r2SCAN meta-GGA gives Mg$_{\mathrm{i}}$ diffusion in tungsten mononitride [Pm$\bar{3}$m, cubic] (remark: a structure wasn't relaxed in its final electronic state) a net Bader charge of the Mg atom in the transition state of 1.71 e, a local magnetic moment on Mg in the transition state of 0 μ_B, a relaxation volume at the saddle point of 17.3 Å³ and a closest Mg-N contact in the saddle-point configuration of 1.92 Å.

r2SCAN meta-GGA predicts that a defect pair of Mg on the In site and Hf on the In site in bixbyite indium sesquioxide (charge 0, on the In site with 6 O at 2.13 to 2.23 Å and the In site with 6 O at 2.18 Å, atom: Mg with 6 O at 2.11 to 2.25 Å, part of the defect) has a Mg Bader charge q (ground state) of 1.70 e.